[DFT-r2SCAN] Ge1 Pd1 Pt1 Si1 [Pm], neutral missing Ge atom (next to 2 Pd, 4 Pt and 2 Si), calculated in a cell of 32 atoms: mean density of states in a window of roughly ±0.4 eV centred on E_F = 0.234 states/eV per atom
[DFT-PBEsol] Al5 Nb1 [C2/c]: mean density of states in a window of roughly ±0.4 eV centred on E_F = 0.292 states/eV per atom
[DFT-PBEsol] hessite (Ag2Te), neutral missing Ag atom (10-fold site), calculated in a cell of 24 atoms: mean density of states in a window of roughly ±0.4 eV centred on E_F = 0.272 states/eV per atom
[DFT-r2SCAN] ScTa2V [Pmm2]: mean density of states in a window of roughly ±0.4 eV centred on E_F = 1.117 states/eV per atom
[DFT-r2SCAN] ordered Sn0.125Si0.375Ge0.5 [P3m1], P-for-Ge substitution (site 2 of 4), 1 of 16 replaced: mean density of states in a window of roughly ±0.4 eV centred on E_F = 0.121 states/eV per atom
[SCAN] ordered TiTe0.25S0.75 [P-6m2], neutral C interstitial, calculated in a cell of 32 atoms: mean density of states in a window of roughly ±0.4 eV centred on E_F = 0.691 states/eV per atom
[DFT-PBE] AlB2-type CrB2, neutral missing B atom, calculated in a cell of 24 atoms: mean density of states in a window of roughly ±0.4 eV centred on E_F = 0.594 states/eV per atom, net μ_spin per cell = 0.004 Bohr magnetons, largest local magnetic moment (spin contribution) = 0.953 Bohr magnetons
[DFT-PBEsol] C3 Ge1 Si6 [Cm]: mean density of states in a window of roughly ±0.4 eV centred on E_F = 0.127 states/eV per atom
[DFT-PBE] Al3 Zr1 [C2/m], In-for-Al substitution (site 2 of 3), 1 of 24 replaced: mean density of states in a window of roughly ±0.4 eV centred on E_F = 0.264 states/eV per atom
[DFT-r2SCAN] hcp Mg: mean density of states in a window of roughly ±0.4 eV centred on E_F = 0.355 states/eV per atom
[DFT-PBE] ordered Sn0.25Si0.25Ge0.5 [P3m1], As-for-Ge substitution (next to 1 Ge and 3 Sn), +2% equibiaxial strain parallel to (0001), As doping level 25%: mean density of states in a window of roughly ±0.4 eV centred on E_F = 0.340 states/eV per atom
[DFT-PBEsol] Co1 Sc1 Te1 [P-43m], neutral missing Co atom, calculated in a cell of 24 atoms (remark: doubtful: the average over energy may be far from the value at the Fermi level itself, and can even change the other way): mean density of states in a window of roughly ±0.4 eV centred on E_F = 0.578 states/eV per atom